crystal & space group & method & remark & mixing energy relative to Sr$_2$Sb and Sr$_2$As in the I4/mmm structure [meV per atom] \\
\hline
ordered Sr$_2$Sb$_{0.25}$As$_{0.75}$ & Amm2, #38 & HSE & doubtful: it includes the strain energy of another functional's geometry & 8.710 \\